When ZnAl2B6 (space group #166) (ISPIN = 1) is calculated with r²SCAN+rVV10, the ρ is 3.82 g/cm³, the cohesive energy (E_coh) is 5.20 eV per atom and the density of states at the Fermi level is 0.086 per eV per atom. When TbNiC2 (space group #38) is calculated with r2SCAN, the ρ is 8.24 g/cm³, the formation energy ΔE_cp relative to the most competing phases is -73 meV per atom and the density of states at the Fermi level is 0.28 per eV per atom. We ran r²SCAN+U on Bi2Fe4O9 (space group #55) and found that its ρ is 6.35 g/cm³. Experiment gives it a density of 6.51 g/cm³ (orthorhombic, ceramic). We ran r2SCAN on Ti3Sn7O20 (space group #65) and found that its ρ is 6.18 g/cm³, its formation energy ΔE_cp relative to the most competing phases is 30 meV per atom and its cohesive energy (E_coh) is 5.37 eV per atom.